Calculated properties

compound & symmetry & case & theory & remark & result \\
\hline
HfCoNi2Si4 & Pm & - & DFT (PBE) & - & density of states within about 0.2 eV of the Fermi level 0.518 states/eV per atom \\
orthorhombic ordered PtGe$_{0.5}$Si$_{0.5}$ & #26 & +2% (001) biaxial strain & DFT (PBEsol) & - & density of states within about 0.2 eV of the Fermi level 0.256 states/eV per atom; energy relative to the unstrained cell 9.697 meV/atom; mean in-plane stress, positive in tension 4.845 GPa \\
KLuIrO4 & I4mm & - & DFT (PBEsol) & - & density of states within about 0.2 eV of the Fermi level 0.626 states/eV per atom \\
tetragonal Nb$_2$S$_5$ & #139 & - & DFT (r2SCAN) & - & density of states within about 0.2 eV of the Fermi level 0.421 states/eV per atom \\
hcp Li & #194 & ε_[11$\bar{2}$0] = +1%, uniaxial & AM05 & - & density of states within about 0.2 eV of the Fermi level 0.493 states/eV per atom; mean Fermi velocity 7.623 10⁵ m/s \\
BiCrO3 & P4mm & at 6 GPa & DFT (r2SCAN) & doubtful & density of states within about 0.2 eV of the Fermi level 0.015 states/eV per atom \\
tetragonal NbW$_3$ & #123 & - & DFT (PBE) & - & density of states within about 0.2 eV of the Fermi level 0.376 states/eV per atom; mean Fermi velocity 8.051 10⁵ m/s \\
VMoN2 & P-6m2 & on the lattice of TiMoN2 & DFT (PBE) & - & density of states within about 0.2 eV of the Fermi level 0.506 states/eV per atom; mean Fermi velocity 3.978 10⁵ m/s \\
orthorhombic Co$_2$C & #58 & +3.6% (001) biaxial strain & DFT (PBEsol) & - & density of states within about 0.2 eV of the Fermi level 1.070 states/eV per atom \\
orthorhombic AuSn$_8$Sb & #21 & - & DFT (r2SCAN) & - & density of states within about 0.2 eV of the Fermi level 0.448 states/eV per atom \\
rock-salt NbC & - & - & DFT (r2SCAN) & - & density of states within about 0.2 eV of the Fermi level 0.345 states/eV per atom; mean Fermi velocity 8.576 10⁵ m/s \\
PtCu3 & Pm-3m & - & PW91 & - & density of states within about 0.2 eV of the Fermi level 0.443 states/eV per atom \\